orthorhombic HfIn2 in Pnma
functional: r2SCAN meta-GGA
reflectance dip wavelength: 480 nm
minimum reflectance of the dip: 52 %